Simulation summary

PBEsol ΔSCF on r2SCAN+rVV10 geometries predicts that a surface Ge atom (bonded to 3 Ge, and to N of the adsorbate; 0.4 Å below the adsorbate-free surface's top heavy atom) beside intact adsorbed SiMe3(NHSiMe3) on clean (100) surface of germanium with p(2×2) ordering of buckled dimers (adsorbed at an areal density of 0.78/nm²) (remark: its lab check passed, but had no case like this; a 3p hole stands in for the 3d one) has a core-level Ge 3d5/2 binding energy (from the vacuum level of the adsorbate-free surface, calibrated to one measured line) of 34.20 eV and a core-level Ge 3d5/2 binding-energy shift (relative to the substrate's own line) of 0.38 eV.